First-principles data

[r2SCAN] InSn4 [Cmmm]: principal EFG component Vzz at the In site = -6.42 ×10²¹ V/m², In-site field-gradient asymmetry parameter = 0.04, absolute value of eQV_zz/h at the indium nucleus = 120 MHz, maximum indium nuclear quadrupole resonance (NQR) frequency = 20.0 MHz
[r2SCAN] Pb5Zr2Ti3O15 [Pmm2]: principal EFG component Vzz at the Zr site = -6.35 ×10²¹ V/m², Zr-site field-gradient asymmetry parameter = 0.24, absolute value of eQV_zz/h at the zirconium nucleus = 27.0 MHz, maximum zirconium nuclear quadrupole resonance (NQR) frequency = 8.01 MHz
[r2SCAN+rVV10] C10H10Cl2N2O4 [P21/c]: principal EFG component Vzz at the N site = -7.49 ×10²¹ V/m², N-site field-gradient asymmetry parameter = 0.34, absolute value of eQV_zz/h at the nitrogen nucleus = 3.70 MHz, maximum nitrogen nuclear quadrupole resonance (NQR) frequency = 3.09 MHz, principal EFG component Vzz at the Cl site = 34.8 ×10²¹ V/m², Cl-site field-gradient asymmetry parameter = 0.06
[r2SCAN] CaZr(AsO₄)₂ [I4̄m2, no. 119]: principal EFG component Vzz at the Ca site = 2.20 ×10²¹ V/m², Ca-site field-gradient asymmetry parameter = 0.00, absolute value of eQV_zz/h at the calcium nucleus = 2.17 MHz, maximum calcium nuclear quadrupole resonance (NQR) frequency = 0.465 MHz, principal EFG component Vzz at the Zr site = -3.93 ×10²¹ V/m², Zr-site field-gradient asymmetry parameter = 0.00
[r2SCAN+U] Sr₅Cr₃O₁₂F [P6₃, no. 173]: principal EFG component Vzz at the Cr site = 9.05 ×10²¹ V/m², Cr-site field-gradient asymmetry parameter = 0.45, absolute value of eQV_zz/h at the chromium nucleus = 32.8 MHz, maximum chromium nuclear quadrupole resonance (NQR) frequency = 17.0 MHz, principal EFG component Vzz at the F site = -0.91 ×10²¹ V/m², F-site field-gradient asymmetry parameter = 0.00
[r2SCAN] Zr3NbZn2 [Cmmm]: principal EFG component Vzz at the Nb site = 3.97 ×10²¹ V/m², Nb-site field-gradient asymmetry parameter = 0.84, absolute value of eQV_zz/h at the niobium nucleus = 30.7 MHz, maximum niobium nuclear quadrupole resonance (NQR) frequency = 4.82 MHz
[r2SCAN] SrYAg2 [Amm2]: principal EFG component Vzz at the Sr site = 3.09 ×10²¹ V/m², Sr-site field-gradient asymmetry parameter = 0.76, absolute value of eQV_zz/h at the strontium nucleus = 22.8 MHz, maximum strontium nuclear quadrupole resonance (NQR) frequency = 3.61 MHz, principal EFG component Vzz at the Y site = 2.87 ×10²¹ V/m², Y-site field-gradient asymmetry parameter = 0.66
[r2SCAN] YRhGa₄Al [P4/mmm, no. 123]: principal EFG component Vzz at the Y site = -2.25 ×10²¹ V/m², Y-site field-gradient asymmetry parameter = 0.00, principal EFG component Vzz at the Ga site = 12.6 ×10²¹ V/m², Ga-site field-gradient asymmetry parameter = 0.36, absolute value of eQV_zz/h at the gallium nucleus = 52.0 MHz, maximum gallium nuclear quadrupole resonance (NQR) frequency = 26.5 MHz
[r2SCAN] Ca₂CmNbO₆ [Pc, no. 7]: principal EFG component Vzz at the Nb site = -3.34 ×10²¹ V/m², Nb-site field-gradient asymmetry parameter = 0.60, absolute value of eQV_zz/h at the niobium nucleus = 25.9 MHz, maximum niobium nuclear quadrupole resonance (NQR) frequency = 4.18 MHz
[r2SCAN+rVV10] Cs₂LiEuCl₆ [Fm3̄m, no. 225]: principal EFG component Vzz at the Cs site = -0.26 ×10²¹ V/m², Cs-site field-gradient asymmetry parameter = 0.00, absolute value of eQV_zz/h at the cesium nucleus = 0.022 MHz, maximum cesium nuclear quadrupole resonance (NQR) frequency = 0.005 MHz, principal EFG component Vzz at the Li site = 0.00 ×10²¹ V/m², principal EFG component Vzz at the Cl site = 4.23 ×10²¹ V/m²
[r2SCAN] MgPdZn₂ [I4/mmm, no. 139]: principal EFG component Vzz at the Mg site = 1.44 ×10²¹ V/m², Mg-site field-gradient asymmetry parameter = 0.00, absolute value of eQV_zz/h at the magnesium nucleus = 6.92 MHz, maximum magnesium nuclear quadrupole resonance (NQR) frequency = 2.08 MHz, principal EFG component Vzz at the Pd site = -4.88 ×10²¹ V/m², Pd-site field-gradient asymmetry parameter = 0.00
[r2SCAN+U] SrCa₇Mn₅Ti₃O₂₂ [P1, no. 1]: principal EFG component Vzz at the Sr site = 10.5 ×10²¹ V/m², Sr-site field-gradient asymmetry parameter = 0.92, absolute value of eQV_zz/h at the strontium nucleus = 77.4 MHz, maximum strontium nuclear quadrupole resonance (NQR) frequency = 12.0 MHz